DFT results

Compound; Space group; Functional; Remark; Result
B6O(10-11) [R-3m] covered by GeSe(100) [Pnma]; -; r2SCAN+rVV10; -; "interfacial work of separation 1.90 J/m2; minimum distance across the interface d_min 2.01 Å; potential step due to the interface dipole -1.58 eV"
HgCdTe2(001) [P-4m2] [zincblende (100)] covered by NaI(100) [Fm-3m]; -; r2SCAN+rVV10; -; "interfacial work of separation 0.339 J/m2; minimum distance across the interface d_min 3.24 Å; potential step due to the interface dipole -0.302 eV"
Fm-3m MgS(100) on Fd-3m C(100); -; r2SCAN+rVV10; -; "minimum distance across the interface d_min 1.97 Å; potential step due to the interface dipole -3.21 eV"
AlGaAs2(100) [P-4m2] [zincblende (110)] on Mg2Sn(110) [Fm-3m]; -; r2SCAN+rVV10 with HSE06 band edges; -; "band offset VBM(AlGaAs2) − VBM(Mg2Sn) -0.759 eV; band offset CBM(AlGaAs2) − CBM(Mg2Sn) 0.950 eV"
Cu2Mg3S4; P42/nmc; DD-r2SCANH with spin-orbit coupling; -; calculated energy band gap 2.64 eV
hexagonal B8MoNb3; P6/mmm; r2SCAN; -; magnetization M 0.00 μB per atom
LaAlO3(0001) [R-3c] covered by RuO2(101) [P42/mnm], lattice match 4; -; r2SCAN+rVV10; this method failed a lab check: work of separation; interfacial work of separation 1.37 J/m2
Si(110) [Fd-3m] covered by HfSiO4(101) [I41/amd], lattice match 2; -; r2SCAN+rVV10; -; "interfacial work of separation 0.976 J/m2; minimum distance across the interface d_min 1.75 Å; potential step due to the interface dipole -0.898 eV"
tetragonal GeO4Th3; P4/mmm; PBEsol; -; formation enthalpy -3.11 eV atom⁻¹
PbF2(111) [Fm-3m] on WSe2(0001) [P63/mmc]; -; r2SCAN+rVV10 with HSE06 band edges; -; "band offset VBM(PbF2) − VBM(WSe2) -1.97 eV; band offset CBM(PbF2) − CBM(WSe2) 2.04 eV"
Au(111) [Fm-3m]/WSe2(0001) [P63/mmc] interface; -; r2SCAN+rVV10 with HSE06 band edges; this method failed a lab check: a barrier's change between two metals on one substrate; "n-type Schottky barrier height 0.757 eV; p-type Schottky barrier height 0.659 eV"
BaS(100) [Fm-3m] covered by Sm(0001) [P63/mmc]; -; r2SCAN+rVV10; this method failed a lab check: work of separation; interfacial work of separation 0.916 J/m2
BaTiO3(100) [Amm2] covered by BaSe(100) [Fm-3m]; -; r2SCAN+rVV10; -; "interfacial work of separation 0.670 J/m2; minimum distance across the interface d_min 2.68 Å; potential step due to the interface dipole -0.560 eV"
AlSbO4; I41md; r2SCAN; -; "density ρ 5.76 g/cm^3; E_hull (compound itself excluded from the hull) -110 meV/atom; cohesive energy 5.23 eV atom⁻¹"
NaI(100) [Fm-3m] on CaCd2Sb2(10-11) [P-3m1]; -; r2SCAN+rVV10 with HSE06 band edges; -; "band offset VBM(NaI) − VBM(CaCd2Sb2) -2.87 eV; band offset CBM(NaI) − CBM(CaCd2Sb2) 1.02 eV"
BaO2(001) [I4/mmm] covered by LiBr(100) [Fm-3m], lattice match 2; -; r2SCAN+rVV10; -; "interfacial work of separation 0.331 J/m2; minimum distance across the interface d_min 1.89 Å; potential step due to the interface dipole 0.671 eV"
LiB13C2; Imma; rev-vdW-DF2; -; calculated smallest direct gap 2.90 eV
Pt(001)/Al-terminated γ-LiAlO2-structured LiAlO2(101); -; r2SCAN+rVV10 with HSE06 band edges; -; n-type Schottky barrier height 4.05 eV
Hf2InB; P63/mmc; r2SCAN; -; "modulus of rigidity 72 GPa; elastic modulus 177 GPa"
CaO(100) [Fm-3m] covered by Sb(01-15) [R-3m]; -; r2SCAN+rVV10; -; "minimum distance across the interface d_min 3.22 Å; potential step due to the interface dipole 0.540 eV"
orthorhombic C9CsNi3Y4; Pmn21; r2SCAN; -; magnetization M 0.00 μB per atom
tetragonal In2P4SnZn; I-42m; an estimate of the branch point (r2SCAN); -; charge neutrality level above the VBM 0.39 eV
RuGa2(010) [Fddd] on Ca3BN3(110) [P4/mmm]; -; r2SCAN+rVV10 with HSE06 band edges; -; "band offset VBM(RuGa2) − VBM(Ca3BN3) 0.730 eV; band offset CBM(RuGa2) − CBM(Ca3BN3) 0.0279 eV"
AlP(110) [F-43m] on HfZrO4(001) [P-1] [baddeleyite (001)]; -; r2SCAN+rVV10 with HSE06 band edges; -; "band offset VBM(AlP) − VBM(HfZrO4) 2.04 eV; band offset CBM(AlP) − CBM(HfZrO4) -1.07 eV"